First-principles data

According to PBE0-D3(BJ), the gas-phase reaction VMe4 + H2O → VMe3(OH) + CH4 (remark: not checked against measurements; the barrier from the reactants' complex may be much higher) has a H_TS − ΣH(separated reactants) at 298 K, one step of 22.0 kJ mol⁻¹ and an activation entropy at 298 K and 1 bar for a single step, relative to separated reactants of -156 J/(mol K).
According to HSE06 ΔSCF on r2SCAN geometries, an O_i center in wurtzite zinc monoxide in P63mc (charge 0, atom: O with 1 O at 1.47 Å and 2 Zn at 1.94 Å, part of the defect) (remark: such values missed their lab check) has a change in oxygen 1s binding energy from its perfect-crystal value of 1.43 eV.